Computed values

The (0001) surface of Co [P6/mmm] (8.8 Å film) was studied in LDA, where its magnetization M equals 1.61 Bohr magnetons per atom.

Within HSE06, a (0001) film of HfTa2Nb2 (about 10 Å thick (on the ordered crystal's own axes), with Ti for the outermost Ta) is found to have a magnetization M of 0.57 Bohr magnetons per atom.

The (100) surface of FeBi₂F₈ [No. 12] (9.3 Å slab) was studied in WC, where its magnetization M equals 0.36 Bohr magnetons per atom.

The (0001) surface of Fe₆Ga [No. 166] (11.4 Å slab) was studied in PBEsol, where its magnetization M equals 1.99 Bohr magnetons per atom.

Within HISS, Fe₄CoPd₂Ni [No. 139] is found to have a magnetization M of 1.99 Bohr magnetons per atom.

DyAl₂Si₂ [No. 164] was studied in PBEsol (remark: not the ground state), where its magnetization M equals 0.92 Bohr magnetons per atom.

Within r2SCAN+rVV10, La₂NiTiO₆ [No. 14] is found to have a magnetization M of 0.20 Bohr magnetons per atom.

A (001) thin film of iron(II) fluoride (thickness ~10 Å, Br replacing the outermost F atoms) was studied in HSE06, where its magnetization M equals 1.33 Bohr magnetons per atom.

The (100) surface of FePtPdNi [No. 119] (3.8 Å slab) was studied in BEEF-vdW, where its magnetization M equals 1.19 Bohr magnetons per atom.

A (100) thin film of Fe₄Pt₂Pd₂Ni (about 11 Å thick, orientation given in the ordered crystal's axes, with cobalt in place of the outermost palladium) was studied in HSE06, where its magnetization M equals 1.87 Bohr magnetons per atom.

SmNi₂Sb₂ [No. 129] was studied in PBEsol (remark: not the ground state), where its magnetization M equals 1.14 Bohr magnetons per atom.

NaFeGe₂O₆ pyroxene was studied in PBEsol (remark: not the ground state), where its magnetization M equals 0.50 Bohr magnetons per atom.

The (010) surface of Ca₅MnP₄ [No. 8] (6.1 Å slab) was studied in HSE06 (remark: not the ground state), where its magnetization M equals 0.43 Bohr magnetons per atom.

The (101) surface of Ti₅NiGa₄ [No. 123] (11.0 Å slab) was studied in PBEsol, where its magnetization M equals 0.04 Bohr magnetons per atom.

The (010) surface of MnFe₂Co₃ [No. 65] (8.0 Å slab) was studied in PBEsol, where its magnetization M equals 2.16 Bohr magnetons per atom.

CoPt2Cu [R-3m] was studied in BEEF-vdW, where its magnetization M equals 0.58 Bohr magnetons per atom.

The (101) surface of Fe₅CoNi₄ [No. 83] (8.9 Å slab) was studied in HISS (remark: doubtful: the cells may be in different spin or electronic states, so their differences needn't come from the stated change), where its magnetization M equals 2.11 Bohr magnetons per atom.

Within r2SCAN, the (110) surface of Cs₂RbFeF₆ [No. 225] (6.5 Å slab) is found to have a magnetization M of 0.50 Bohr magnetons per atom.

Within PBEsol, the (112̄0) surface of Ta₂NbVN₄ [No. 187] (5.8 Å slab) is found to have a magnetization M of 0.02 Bohr magnetons per atom.

Within HSE06, the (110) surface of RhCo [No. 141] (9.0 Å slab) is found to have a magnetization M of 1.62 Bohr magnetons per atom.

Within PBEsol, BaSr₂Fe₂Si₄O₁₄ [No. 5] is found to have a magnetization M of 0.35 Bohr magnetons per atom.

Within rVV10+SOC, the (111) surface of Fe3As [Pm-3m] (4.1 Å film) is found to have a magnetization M of 1.58 Bohr magnetons per atom.

Within r2SCAN, the (101) surface of CaLaCo₄As₄ [No. 123] (7.4 Å slab) (remark: doubtful: the cells may be in different spin or electronic states, so their differences needn't come from the stated change) is found to have a magnetization M of 0.25 Bohr magnetons per atom.

Within PBEsol+SOC, the (100) surface of Eu₂CN₂Cl₂ [No. 12] (9.4 Å slab) is found to have a magnetization M of 1.99 Bohr magnetons per atom.